Calculated properties

1. EuHg(1 1 0) surface (Pm-3m, No. 221), thickness t = 5.4 Å: r2SCAN meta-GGA spin polarization P close to the Fermi level 22.93 %, largest on-site spin moment 7.035 Bohr magnetons
2. Sr2Ag3GaAl4 (P-4m2, No. 115), Zr_Sr, with 25% zirconium: SG4 D(E) averaged from about 0.4 eV below to about 0.4 eV above EF 0.435 states/eV per atom